LDA run on tetragonal (P42/nmc) Hf0.5Zr0.5O2 doped with 6.25 at.% Ce (cation basis), in-plane lattice fixed to the polar phase's (001) plane at -1% biaxial strain, most stable orientation of this phase, one Hf15Zr15Ce2O64 special quasirandom structure (remark: not checked against measurements) finished: average high-frequency dielectric constant ε∞ = 5.57
HSE06 ΔSCF on r2SCAN+rVV10 geometries run on gaseous N,N'-diisopropylformamidine (HiPr-fmd), C atom (bonded to 3 H and C; the lower in binding energy of 2 such; one of 2 alike), gas phase, single molecule finished: EB(C 1s) (E_vac = 0, calibrated to one experimental line) = 289.99 eV, C 1s binding energy shift relative to C bonded to 4 H in gas-phase CH4 = -0.85 eV